[r²SCAN] monoclinic CuS₄Y₅ [C2/m]: Y 4d electron count per atom (filled states) = 2.2, Cu 3d electron count per atom (filled states) = 9.6, normalized first moment of the occupied Cu 3d projected density of states about E_F = -3.37 eV, S 3p electron count per atom (filled states) = 4.7, normalized first moment of the occupied S 3p projected density of states about E_F = -5.21 eV